Computed values

| crystal | case | theory | remark | result |
|---|---|---|---|---|
| amorphous In-Ga-Zn oxide (In:Ga:Zn = 5:1:3) | O atom (neighbours Zn at 2.05 Å (which has 4 O), In at 2.15 Å (6 O), In at 2.21 Å (5 O), In at 2.27 Å (6 O); 2.4 Å from the defect) at an O vacancy (charge +2; the missing O was bonded to 4 In; nearest metals In at 2.2 Å, In at 2.4 Å, In at 2.4 Å, In at 2.4 Å and Zn at 3.6 Å) | DFT-r2SCAN | such values missed their lab check; a learned potential made the glass | C_Q(¹⁷O) 2.57 MHz; electric field gradient asymmetry parameter 0.38 |
| amorphous In2O3 | O atom (of a hydroxyl; neighbours In at 2.23 Å (which has 6 O), In at 2.28 Å (6 O), In at 2.29 Å (6 O); H at 0.986 Å; 0.99 Å from the defect) at interstitial H (charge +1; as a hydroxyl; nearest metals In at 2.9 Å, In at 2.9 Å, In at 2.9 Å, In at 3.1 Å and In at 3.1 Å) | LAK on r2SCAN geometries | such values missed their lab check; a learned potential made the glass | C_Q(¹⁷O) -5.51 MHz; electric field gradient asymmetry parameter 0.25 |
| amorphous oxide with a metal composition of In:Ga:Zn = 2:1:3 | O atom (bonded to 2 Ga and 2 Zn at 1.84 to 2.08 Å), defect-free quenched configuration #1 | HSE06 on r2SCAN geometries | such values missed their lab check; a learned potential made the glass | C_Q(¹⁷O) 2.04 MHz |
| amorphous oxide with a metal composition of In:Ga:Zn = 1:3:2 | O atom (bonded to 1 In and 2 Ga; 2.73 Å from the defect) at an O vacancy holding two H (charge +2; as one H on metal and a hydroxyl; the missing O was bonded to 2 In, 1 Ga and 1 Zn; nearest metals Ga at 1.7 Å, In at 2.2 Å, Zn at 2.6 Å, In at 2.7 Å and Ga at 3.7 Å) | LAK on r2SCAN geometries | such values missed their lab check; a learned potential made the glass | C_Q(¹⁷O) 3.65 MHz |
| In-Ga-O in the amorphous phase (In:Ga at. ratio 1:1) | O atom (bonded to 1 In and 2 Ga; 2.62 Å from the defect) at an O vacancy (charge 0; the missing O was bonded to 3 Ga; nearest metals Ga at 1.5 Å, Ga at 1.7 Å, Ga at 2.5 Å, In at 3.0 Å and Ga at 3.3 Å) | LAK on r2SCAN geometries | such values missed their lab check; a learned potential made the glass | C_Q(¹⁷O) 4.15 MHz |
| amorphous oxide with a metal composition of In:Ga:Zn = 5:1:6 | O atom (bonded to 3 Zn; 2.62 Å from the defect) at an O vacancy holding one H (charge +1; as H on metal; the missing O was bonded to 2 In and 2 Zn; nearest metals Zn at 2.0 Å, In at 2.2 Å, Zn at 2.2 Å, In at 2.3 Å and Ga at 3.7 Å) | HSE06 on r2SCAN geometries | such values missed their lab check; a learned potential made the glass | C_Q(¹⁷O) -3.33 MHz |
| In-Zn-O in the amorphous phase (In:Zn at. ratio 1:1) | O atom (bonded to 2 In and 1 Zn; 2.81 Å from the defect) at interstitial H (charge -1; as H on metal; nearest metals Zn at 1.7 Å, In at 1.9 Å, Zn at 2.5 Å, Zn at 3.2 Å and In at 3.3 Å) | DFT-r2SCAN | such values missed their lab check; a learned potential made the glass; usually not the lowest form at this charge | C_Q(¹⁷O) 4.83 MHz; electric field gradient asymmetry parameter 0.70 |
| amorphous oxide with a metal composition of In:Ga:Zn = 3:1:2 | O atom (bonded to 2 In and 1 Ga at 1.88 to 2.17 Å), defect-free quenched configuration #1 | HSE06 on r2SCAN geometries | such values missed their lab check; a learned potential made the glass | C_Q(¹⁷O) 5.13 MHz |